DFT results

HSE predicts that Ru₃CoNiAl₅ (space group P4mm) has an enthalpy of formation of -0.77 eV/atom. GGA-PBEsol predicts that SrPb₃Zr₂S₄Te₄ (space group Amm2) has an enthalpy of formation of -0.95 eV/atom. r²SCAN gives Nb8CuNi3Ag12 (space group R-3m) an enthalpy of formation of 0.45 eV/atom. r²SCAN predicts that BaPtAs2 (space group Cmcm) (remark: doubtful: it includes the strain energy of another functional's geometry) has an enthalpy of formation of -0.97 eV/atom.